Simulation summary

YZnGe (P63/mmc, no. 194) by r2SCAN meta-GGA => bulk modulus 85 GPa
Ca4Bi2O (I4/mmm) by r2SCAN+rVV10 => bulk modulus 51 GPa
Hf4CoP (P4/mcc, no. 124) by r2SCAN meta-GGA => bulk modulus 145 GPa
TaNbCN (R3m, no. 160), nonmagnetic calculation by r2SCAN meta-GGA => bulk modulus 319 GPa
La4NiSb2As2 (P63/mmc) by r2SCAN meta-GGA => bulk modulus 71 GPa
Na2AgCu3O6 (C2/m, no. 12) by r2SCAN+rVV10 => bulk modulus 75 GPa
Eu2MgAg (Amm2) by DFT (PBE) => bulk modulus 23 GPa
Ti2Sb (Cmce, no. 64) by DFT (PBE) => bulk modulus 110 GPa